According to ωB97M-V//ωB97X-D3(BJ), the dissociation of NbI4⁻ into NbI3 and I⁻ in the gas phase (remark: not checked against measurements) has a dissociation energy at 0 K of 2.87 eV.
At the ωB97M-V//ωB97X-D3(BJ) level, the Si(NCO)⁺ + H + 2e⁻ channel in electron ionization of gaseous SiH(NCO) (remark: not checked against measurements) shows a thermochemical reaction threshold ΔE(0 K) of 9.86 eV.